DFT results

r2SCAN gives CsLiTi₂Ir₁₁Sb₂ [P4/mmm] a formation energy of -0.46 eV per atom.
r2SCAN gives Bi2Mo3O12 [Pbcn] a formation energy of -1.89 eV per atom.